Computed values

Within LDA, SnGe₂Si₂₁ (space group Cmm2, No. 35) (remark: doubtful: it includes the strain energy of another functional's geometry) is found to have an energy of mixing ΔE_mix (reference states: GeSi₇ and SnSi₇, both in space group Cmm2) of 1.744 meV atom⁻¹.